Calculated properties

r2SCAN+rVV10 predicts that a neutral Pb atom on Si's site in strained Si(001)-2x1:H (−1.5% in-plane, negative for compression) (A = 2.29 nm² per surface cell) (remark: this method missed its lab check) has a segregation energy from the ninth atomic layer to the sixth atomic layer (negative if favourable) of -0.02 eV. PBEsol on r2SCAN geometries predicts that an extra Zr atom in hydrogenated amorphous silicon nitride (SiN:H) with 20% H (charge +1, Fermi level at mid-gap, mean over cells' lowest sites) (remark: not checked against measurements; the glass is a bond-switching model; the guest binds to a flaw of the glass in some cells) has a solution energy (against bulk Zr) of 0.22 eV and a solution energy (against a free Zr atom) of -6.57 eV. optB88-vdW//rev-vdW-DF2 gives the reaction Rh(cyclo[CH2CH2CHCHCH2CHCHCH])(acac)* → Rh(acac)* + cyclo[CH2CH2CHCHCH2CHCHCH]* on Rh(100) (acac: acetylacetonate) (remark: this method puts whole depositions too far uphill) a reaction energy (each species adsorbed separately) of -0.32 eV. rev-vdW-DF2 predicts that Si3H8* + F* → SiH3SiH2SiH2* + HF* at the Si-terminated (10-12) facet of TaSi2 with 15.7 F per nm² already preadsorbed (in-plane cell area 1.53 nm²) (remark: not checked against measurements; the surface itself rearranges; the layer rearranges into a lower form than its reference; an adsorbed state may be short-lived; it may split as it lands; the layer rearranges into a higher form than its reference, and a lower one may exist; the layer has a lower arrangement that the search missed; the search may have missed a lower arrangement of the layer; may include a further rebuilding of the surface) has a reaction energy (each species adsorbed separately) of 1.53 eV.